We ran DFT-PBEsol on a tetragonal rutile vanadium(IV) oxide(100) slab (6.9 Å thick) (remark: doubtful) and found that its density of states N(E) averaged over approximately EF ± 0.2 eV is 0.867 states/eV per atom.